Simulation summary

Task: estimate the r2SCAN+rVV10 result for the reaction N-H* + SiMe3(NMe2) → N-SiMe3* + HNMe2 (SiMe3(NMe2) = (dimethylamino)trimethylsilane) on NH/TiN(111) (1 ML, adsorbed at the next-layer N sites) (0.93 nm² cell).
Answer: d_TS(H–N) of the bond formed in the reaction 1.04 angstrom, d_TS(Si–N) of the bond formed in the reaction 2.26 angstrom, N–H separation at the saddle point for the bond that breaks 2.29 angstrom, Si–N separation at the saddle point for the bond that breaks 2.01 angstrom, lower limit on the imaginary-mode wavenumber at the TS 133 cm⁻¹ and zero-point correction to the activation energy measured from the separated reactants 0.20 eV

Q: What does HSE06 on r2SCAN geometries give for Cu migration by the vacancy mechanism in NbN (P-6m2) (on N's site, paired with a vacancy of N) (remark: not checked against measurements; a hybrid on so coarse a k-mesh is unreliable in a metal; activation energies built on it missed their lab check)?
A: The in-plane migration barrier, (001) plane is 2.93 eV.

Task: estimate the HSE06 ΔSCF on r2SCAN geometries result for a Ga atom (neighbours O at 1.83, 1.86 and 1.89 Å; H at 1.54 Å; nearest metal Ga at 3.06 Å; 1.54 Å from the defect) at interstitial H (charge -1; as H on metal; nearest metals Ga at 1.5 Å and In at 3.3 Å) in low-density amorphous structure of InGaZnO₄ at 4.75 grams per cubic centimetre (remark: not checked against measurements; a learned potential made the glass; usually not the lowest form at this charge; without the cell's charged background, about 0.2 eV higher per unit of positive charge).
Answer: Ga 2p chemical shift in binding energy, referenced to the average of all Ga sites in the defect-free film -0.17 eV

Q: What does transition-state theory on HSE06-D3(BJ)//r2SCAN+rVV10 give for the reaction O-H* + MoO2Cl2 → O-MoO2Cl* + HCl at a full inhibitor layer of (dimethylamino)trimethylsilane (bound by SiMe3(NMe2) + H* → SiC3H9* + C2H7N; 2.7 per nm²), less one molecule per cell, on a-MoO₃ with 4.1 OH/nm² (Mo native oxide model) (1.46 nm² cell, gas at 10 Pa) (remark: not checked against measurements; a structure isn't fully relaxed; from a constrained structure, not a true saddle; one patch of a glass that a learned potential made; with estimated vibrations)?
A: The lg(r_net / s⁻¹) per site, competing pathways excluded, T = 250 °C is 1.5, the lg(r_net / s⁻¹) per site, competing pathways excluded, T = 400 °C is 1.0 and the lg(r_net / s⁻¹) per site, competing pathways excluded, T = 550 °C is 0.6.